r2SCAN meta-GGA predicts that CaHgF4 in P4/mmm has a heat of formation of -2.9 eV per atom.
vdW-DF-cx predicts that BaAu2Si2 in I4/mmm has a heat of formation of -0.5 eV per atom.
RPA@r²SCAN gives FNiO2 in #20 a heat of formation of -0.7 eV per atom.
HSE06 hybrid DFT gives NbSe12Y6 in #148 a heat of formation of -1.7 eV per atom.
DFT (PBEsol) predicts that CaMg3Zn in #107 has a heat of formation of -0.1 eV per atom.
HSE06 hybrid DFT gives MgLu3O in Pmmm a heat of formation of -1.1 eV per atom.
r²SCAN+D3(BJ) predicts that BaO6SrZr2 in #146 has a heat of formation of -3.5 eV per atom.
HSE06 hybrid DFT gives stannite-type AZTS a heat of formation of -0.5 eV per atom.
r2SCAN meta-GGA gives GaS4ScSr in #125 a heat of formation of -1.7 eV per atom.
DFT-LDA gives Al4GeSb2Te in #121 a heat of formation of -0.2 eV per atom.
optB88-vdW predicts that GaInScZr in #99 (remark: doubtful: it includes the strain energy of another functional's geometry) has a heat of formation of -0.5 eV per atom.
PET-OMat-S (machine-learned potential) predicts that Mn3Ni2 in P4/mmm (remark: doubtful: it relaxed to a cell whose proportions differ from the given one's by over 8%) has a heat of formation of 0.0 eV per atom.
PET-OMat-S (machine-learned potential) predicts that Zr3Co6AlIn2 in Immm has a heat of formation of -0.4 eV per atom.
r2SCAN meta-GGA gives Cl6PoRb2 in #225 a heat of formation of -1.6 eV per atom.
DFT (PBEsol) gives Se3Sr2 in #109 a heat of formation of -1.6 eV per atom.
PET-MAD-S 1.6 (machine-learned potential) gives Cd5HgS4Te2 in #1 a heat of formation of -0.6 eV per atom.
mBEEF gives BaNi2Si in #59 a heat of formation of -0.4 eV per atom.
revTPSS predicts that Ir2Cu3Al3 in P-62m has a heat of formation of -0.4 eV per atom.
r²SCAN+rVV10 predicts that Br2Cl2Hf in #13 has a heat of formation of -2.0 eV per atom.
r2SCAN meta-GGA gives AgCd2GaSSe3 in #8 a heat of formation of -0.7 eV per atom.
HSE06 hybrid DFT predicts that GaMgPt6 in #123 has a heat of formation of -0.6 eV per atom.
MS-B86bl predicts that AgPdZn2 in #123 has a heat of formation of -0.3 eV per atom.
HSE06 hybrid DFT gives AlCuIr2 in #123 (remark: doubtful: it includes the strain energy of another functional's geometry) a heat of formation of -0.4 eV per atom.
DFT (PBEsol) predicts that AlB8Mg3 in #191 has a heat of formation of -0.2 eV per atom.